DFT results

compound & space group & system & method & result \\
\hline
Lu₂CAt₂ & P-3m1 & 2D slab, 3 ML & r2SCAN+SOC & electronic DOS in a window of about ±0.2 eV centered on the Fermi energy 0.140 states/eV per atom \\
Mg₃IrAu₂ intermetallic & P4/mmm & - & HSE & electronic DOS in a window of about ±0.2 eV centered on the Fermi energy 0.222 states/eV per atom \\
LaYAgCu intermetallic & - & (110) slab, ~8 Å thick & r²SCAN & electronic DOS in a window of about ±0.2 eV centered on the Fermi energy 0.868 states/eV per atom \\
Ni₅SnAs₂ (nickel tin arsenide) & - & (001) slab, about 11 Å thick, orientation given in the ordered crystal's axes, with bismuth in place of the outermost arsenic & MS1 & electronic DOS in a window of about ±0.2 eV centered on the Fermi energy 0.591 states/eV per atom \\
LaRhGa intermetallic & P4/nmm & (100) face, 4.3 Å slab & r2SCAN+D3(BJ)+SOC & electronic DOS in a window of about ±0.2 eV centered on the Fermi energy 0.969 states/eV per atom \\
ScZrTiAl intermetallic & P4/nmm & - & GGA-PBEsol & electronic DOS in a window of about ±0.2 eV centered on the Fermi energy 0.878 states/eV per atom; Hill shear modulus 49.34 GPa; isotropic Young's modulus in the Voigt–Reuss–Hill (VRH) scheme 125.6 GPa; single-crystal elastic constant C11 136.2 GPa; single-crystal elastic constant C12 87.66 GPa; single-crystal elastic constant C13 60.68 GPa \\
Ti₃Nb₃Ge₂Si & P-62m & - & r²SCAN & electronic DOS in a window of about ±0.2 eV centered on the Fermi energy 0.713 states/eV per atom \\
Fe₂Pd₃Ni intermetallic & C2/m & (100) face, 3.9 Å slab & BEEF-vdW & electronic DOS in a window of about ±0.2 eV centered on the Fermi energy 1.121 states/eV per atom; spin polarisation near the Fermi level -71.21 %; maximum local spin moment 3.234 μB \\
Ta₄W₄Mo₃ intermetallic & C2/m & (100) face, 14.3 Å slab & HSE & electronic DOS in a window of about ±0.2 eV centered on the Fermi energy 0.614 states/eV per atom \\
Ba3CaMg & Cmcm & (010) surface, 12.1 Å film & HSE & electronic DOS in a window of about ±0.2 eV centered on the Fermi energy 1.200 states/eV per atom \\
SrIrNiZn intermetallic & R3m & - & HSE & electronic DOS in a window of about ±0.2 eV centered on the Fermi energy 0.380 states/eV per atom; average Fermi velocity 5.552 10⁵ m/s \\
MgCu₂Zn₄ intermetallic & R-3m & - & mBEEF & electronic DOS in a window of about ±0.2 eV centered on the Fermi energy 0.182 states/eV per atom \\